[HSE06] Sc4ZrNi5 (space group P4/mmm), (110) surface, 8.8 Å film: density of states within about 0.2 eV of the Fermi level = 0.531 states/eV per atom
[WC] AgAlSeS (space group I212121): mean electron effective mass = 0.18 m_e
[SG4] B2 PdCa, point defect Nᵢ⁰, supercell size: 32 atoms, chemical potential limit: Ca-rich (remark: doubtful: it includes the strain energy of another functional's geometry): formation energy = -0.17 eV
[HSE12s] PdCo₂La₆ (space group No. 162), (11-20) slab, 3.5 Å thick: calculated band gap = 0.00 eV
[PBEsol] Cr₃W₂V (space group No. 123), (101) slab, 11.2 Å thick: surface energy = 3.91 J/m2
[rVV10] Sn₄SeS₃Te₄ (space group No. 8): formation energy = -0.27 eV/atom
[PBEsol] β-Y₂NCl₃, point defect Br_Cl (site 2 of 3), sublattice concentration 1/18: substitution energy = 0.48 eV
[HISS] V₃SiC (space group No. 63), (110) slab, 11.5 Å thick: calculated band gap = 0.00 eV
[HSE06] Sn₂Sb₂Se₅ (space group No. 164), point defect S_Se (next to 3 Sb), 20% S doping: calculated widest gap near the Fermi level = 0.502 eV, calculated gap between filled and empty levels = 0.502 eV
[SevenNet-0 (machine-learned potential)] Ni₂HfCa (space group No. 123): bulk modulus = 70 GPa
[PBEsol] Si₃Ge₂Sn (space group No. 8), point defect Bi_Sn (next to 4 Ge), sublattice concentration 1/6 (remark: doubtful): substitution energy = 0.86 eV
[PBEsol] VTaIn₆O₈ (space group No. 25): formation energy = -1.56 eV/atom
[r2SCAN] Pb₂Pd (space group No. 140): formation energy = -0.23 eV/atom
[HSEsol+SOC] TiGeTe₆ (space group No. 12), 2D sheet, 2-layer-thick film: ionization energy = 4.93 eV
[r2SCAN] SnTl₂SrCl₆ (space group No. 146), point defect Sr_Tl⁰ (site 2 of 2), 30-atom supercell: net spin moment of the cell = 1 μB, largest spin moment on one atom = 0.305 μB
[PET-OMat-S (machine-learned potential)] Ga₂Mg₂Ca₂Sr (space group No. 166): formation energy = -0.26 eV/atom